Simulation summary

Crystal  Symmetry  Functional  Result  experimental value
F6 Rb3 Tb1  #146  r2SCAN  high-frequency relative permittivity 1.98; min. optical phonon freq. (Γ point) 51 cm⁻¹; maximum zone-center phonon frequency with LO-TO splitting 467 cm⁻¹; mean polar phonon frequency 85 cm⁻¹  -
orthorhombic KNbO3  -  r2SCAN  high-frequency relative permittivity 4.89; lowest optical phonon frequency -37 cm⁻¹; maximum zone-center phonon frequency with LO-TO splitting 826 cm⁻¹; refractive index for light polarised along the slowest principal axis 2.30; maximum principal-axis Born charge Z* for Nb 8.68 e  electronic permittivity 4.69
Sc1 Te6 Tm3  #43  r2SCAN  high-frequency relative permittivity 8.71; lowest optical phonon frequency 34 cm⁻¹; maximum zone-center phonon frequency with LO-TO splitting 221 cm⁻¹; refractive index for light polarised along the slowest principal axis 3.00; maximum principal-axis Born charge Z* for Sc 4.67 e  -
RbTlSb2Te4  R-3m  r2SCAN  high-frequency relative permittivity 16.95  -
NaLiZn2P2  P63mc  r2SCAN  high-frequency relative permittivity 7.99  -
Cu2ZrSI4  I4/m  r2SCAN  high-frequency relative permittivity 8.68  -
Cl4 Mg5 Na4 Se5  #31  r2SCAN  high-frequency relative permittivity 3.23; min. optical phonon freq. (Γ point) 7 cm⁻¹; maximum zone-center phonon frequency with LO-TO splitting 351 cm⁻¹  -
matlockite-type BaIF  -  r2SCAN  high-frequency relative permittivity 3.47; lowest optical phonon frequency 65 cm⁻¹; highest vibrational frequency 304 cm⁻¹  -
KCuCdS2  I-4m2  r2SCAN  high-frequency relative permittivity 5.05; lowest optical phonon frequency -30 cm⁻¹; maximum zone-center phonon frequency with LO-TO splitting 285 cm⁻¹  -
Ca1 Cd2 P2  #164  r2SCAN  high-frequency relative permittivity 9.89  -
Al2 O8 Si2 Sr1  #147  r2SCAN  high-frequency relative permittivity 2.47; lowest optical phonon frequency 109 cm⁻¹; maximum zone-center phonon frequency with LO-TO splitting 1270 cm⁻¹; reciprocal effective permittivity for polarons (1/ε∞ − 1/ε0) 0.245  -
Cl1 O4 Ta1  #12  r2SCAN  high-frequency relative permittivity 4.05  -